## RbPtO6Cl [P312]
DFT-LDA results
remark: doubtful: it includes the strain energy of another functional's geometry
E_f: -0.59 eV atom⁻¹

## Mg5STe4 [I-4m2]
r2SCAN meta-GGA results
E_f: -1.15 eV atom⁻¹

## InLiMg2Se4 [No. 8]
HSE06 hybrid DFT results
E_f: -1.20 eV atom⁻¹

## MgNiPt2 [No. 65]
r2SCAN meta-GGA results
E_f: -0.50 eV atom⁻¹

## Ba2NbO6Ti [No. 225]
r2SCAN meta-GGA results
E_f: -3.28 eV atom⁻¹

## Al4IrNi2Rh [No. 25]
MACE-MPA-0 (machine-learned potential) results
E_f: -0.83 eV atom⁻¹

## AgHfPd3Zr [No. 44]
rev-vdW-DF2 results
E_f: -0.65 eV atom⁻¹

## AlAs2In4Sb3 [No. 44]
r2SCAN meta-GGA results
E_f: -0.30 eV atom⁻¹

## CuPd3W2 [No. 25]
DFT-LDA results
remark: doubtful: it includes the strain energy of another functional's geometry
E_f: 0.00 eV atom⁻¹

## Al6LuTi [No. 187]
r2SCAN meta-GGA results
E_f: -0.36 eV atom⁻¹

## As2Ca2Sr [No. 164]
DFT-LDA results
remark: doubtful: it includes the strain energy of another functional's geometry
E_f: -1.20 eV atom⁻¹

## HfInIrMg [No. 216]
SevenNet-0 (machine-learned potential) results
E_f: -0.37 eV atom⁻¹

## O4Sc2Zn [No. 160]
r2SCAN meta-GGA results
E_f: -3.14 eV atom⁻¹

## Pd5V2Zn [No. 139]
GGA-PBEsol results
E_f: -0.23 eV atom⁻¹

## HgI6Mg2 [No. 12]
rVV10 results
E_f: -1.11 eV atom⁻¹

## In2SSn [No. 166]
r2SCAN meta-GGA results
E_f: -0.21 eV atom⁻¹